Q: What does GGA-PBEsol give for a Zn_Cu center in rubidium potassium copper arsenide RbK3Cu2As2 in Pm (substitution level 1/8) (remark: doubtful)?
A: The substitution energy is 0.35 eV.

Task: estimate the rVV10 result for a Cl_S center (site 3 of 4) in tungsten tin sulfide WSnS4 in P-3m1 (substitution level 1/24).
Answer: substitution energy 1.02 eV

Task: estimate the BLYP result for a neutral Ga vacancy (site 1 of 2) in Sc3Ga2Al3N8 in P3m1 (64-atom cell) (remark: doubtful: the moment doesn't fit the electron count, so bands are partly filled on this k-mesh).
Answer: net spin moment of the cell 1.927 μB and largest spin moment on one atom 0.414 μB

Task: estimate the r²SCAN result for the (11-20) facet of intermetallic Mg4IrPdIn2 in P-6m2 (film thickness 9.2 Å).
Answer: surface energy 1.03 J/m2

Q: What does r²SCAN give for a neutral H interstitial in Mg2IrAl3 in R-3m (24-atom cell)?
A: The density of states within about 0.4 eV of the Fermi level is 0.321 states/eV per atom.

Task: estimate the optPBE-vdW result for the (101) facet of hafnium antimonide HfSb2 in I4/mcm (film thickness 11.3 Å).
Answer: work function 4.52 eV

Q: What does r²SCAN give for Cd substituting for Sc in ScTa2Al4 in I4/mmm (1 in 4)?
A: The lattice constant a is 6.765 Å, the lattice constant c is 5.423 Å, the mean distance from the doped site to its 4 nearest neighbours is 2.859 Å and the change in volume per atom is 0.430 %.

Q: What does HSE03 give for the (010) surface of ZrVS4 in Pc (12.0 Å film) (remark: doubtful)?
A: The electron affinity is 5.77 eV.

Q: What does HISS give for Mg2SiO4 in P-3m1?
A: The calculated widest gap near the Fermi level is 7.821 eV and the calculated gap between filled and empty levels is 7.821 eV.
Experimentally, Mg2SiO4 (forsterite, Pnma) has a band gap of 8.4 eV (single crystal).

Task: estimate the PET-OMAD-S+D3(BJ) (machine-learned potential) result for the (11-20) facet of KScSeTe in R3m (film thickness 4.1 Å).
Answer: surface energy 0.56 J/m2

Q: What does LDA give for an As_Se center (site 1 of 3) in MoSSe in P3m1 (x_As = 16.7%)?
A: The calculated gap between filled and empty levels is 0.000 eV.

Task: estimate the HSE result for the tungsten ruthenium silicide WRu2Si in P4/mmm.
Answer: calculated band gap 0.00 eV

Q: What does optB88-vdW give for the (010) facet of barium silver nitride Ba4Ag2N in P2_1/m (film thickness 7.7 Å) (remark: doubtful: it includes the strain energy of another functional's geometry)?
A: The surface energy is 0.35 J/m2.

Q: What does BLYP give for the (001) facet of intermetallic LaZrCu in Cmcm (film thickness 4.9 Å)?
A: The density of states within about 0.2 eV of the Fermi level is 1.568 states/eV per atom.

Task: estimate the r²SCAN result for the (010) facet of rubidium silver chloride Rb2AgCl7 in C2/m (film thickness 13.7 Å).
Answer: ionization potential 7.20 eV

Q: What does r2SCAN+SOC give for a neutral H_i center in zirconium tin antimonide Zr5SnSb2 in C2/c (32-atom supercell)?
A: The density of states within about 0.4 eV of the Fermi level is 0.694 states/eV per atom.